Computed values

We ran Eliashberg theory (on r²SCAN's linear response, with PBEsol's spin-orbit correction) on Hf5Zr3Ti (P-62m) (spin-orbit: if heavy) and found that its r2SCAN superconducting transition temperature from isotropic Eliashberg theory including any spin-orbit correction is 0.5 K, its superconducting transition temperature from anisotropic Eliashberg theory in r2SCAN, including any correction for spin-orbit coupling is 0.6 K, its EPC constant λ (r2SCAN, SOC-corrected where applicable) is 0.45, its ω_log (r2SCAN, with any SOC correction) is 13.8 meV, its electronic heat capacity coefficient calculated with r2SCAN, after any correction for spin-orbit interaction is 22.89 mJ/(mol K²) and its London magnetic penetration depth of the defect-free crystal (r2SCAN plus any SOC correction) is 76 nm. We ran Boltzmann equation in r²SCAN on ZnGa₂SnN₄ (I4̄) and found that its off-diagonal fraction κ_OD/κ_L at room temperature (BTE, r2SCAN) is 0.13 %, its lattice thermal conductivity anisotropy ratio κ_max/κ_min at room temperature (BTE, r2SCAN) is 1.02, its smallest eigenvalue of the κ_L tensor at room temperature (r2SCAN-BTE) is 62.96 W/m-K, its average phonon linewidth-to-frequency ratio at room temperature from the Boltzmann transport equation with r2SCAN is 0.32 % and its r2SCAN direction-averaged lattice thermal conductivity κ_L at room temperature is 63.3 W/m-K.